Simulation summary

| formula | system | method | remark | result |
|---|---|---|---|---|
| amorphous GeS2 | one CH4 molecule, at one cell's bottleneck, centred 2.02 Å from the nearest atom of the undisturbed glass, closest contact H to S 2.69 Å, at the transition state | r2SCAN+rVV10 | a learned potential made the glass; the top is approximate, as no saddle converged | harmonic vibrational frequency of the guest's 13th highest mode with the glass atoms frozen 140 cm^-1; harmonic vibrational frequency of the guest's 14th highest mode with the glass atoms frozen 90 cm^-1 |
| amorphous ZrSiO4 | one Ar atom, at one cell's bottleneck, in a ring of 2 Zr, 3 Si and 5 O atoms, centred 1.68 Å from the nearest atom of the undisturbed glass, closest contact Ar to O 2.59 Å, at the transition state | r2SCAN+rVV10 | a learned potential made the glass; bonds of the glass change | highest harmonic frequency from the guest-only partial Hessian 280 cm^-1; rigid-host harmonic frequency ω of guest mode 2 (in descending order of frequency) 210 cm^-1 |
| non-crystalline GeSe2 | one N2 molecule, TS geometry at one supercell's bottleneck, centred 2.51 Å from the nearest atom of the empty host, with a closest N–Se contact of 3.03 Å | r2SCAN+rVV10 | a learned potential made the glass; the top is approximate, as no saddle converged | highest harmonic frequency from the guest-only partial Hessian 2470 cm^-1; rigid-host harmonic frequency ω of guest mode 2 (in descending order of frequency) 190 cm^-1; rigid-host harmonic frequency ω of guest mode 3 (in descending order of frequency) 160 cm^-1; harmonic vibrational frequency of the guest's 4th highest mode with the glass atoms frozen 130 cm^-1; harmonic vibrational frequency of the guest's 5th highest mode with the glass atoms frozen 100 cm^-1 |
| non-crystalline SnO2 | one H2O molecule, static, min.-energy site, 1 cell, d(center–nearest atom) = 1.99 Å in pristine glass, min. contact d(H···O) = 1.45 Å | r2SCAN+rVV10 | a learned potential made the glass; for the intact gas, which may also react with the glass | harmonic vibrational frequency of the guest's 7th highest mode with the glass atoms frozen 460 cm^-1; harmonic vibrational frequency of the guest's 8th highest mode with the glass atoms frozen 310 cm^-1; harmonic vibrational frequency of the guest's 9th highest mode with the glass atoms frozen 290 cm^-1 |
| non-crystalline GeO2 | one triplet O2 molecule, at one cell's bottleneck, in a ring of 7 Ge and 7 O atoms, centred 2.33 Å from the nearest atom of the undisturbed glass, closest contact O to O 2.65 Å, at the transition state | r2SCAN+rVV10 | a learned potential made the glass; the search can miss sites where the gas takes an electron or reacts | highest harmonic frequency from the guest-only partial Hessian 1620 cm^-1; rigid-host harmonic frequency ω of guest mode 2 (in descending order of frequency) 220 cm^-1; rigid-host harmonic frequency ω of guest mode 3 (in descending order of frequency) 200 cm^-1; harmonic vibrational frequency of the guest's 4th highest mode with the glass atoms frozen 150 cm^-1; harmonic vibrational frequency of the guest's 5th highest mode with the glass atoms frozen 100 cm^-1 |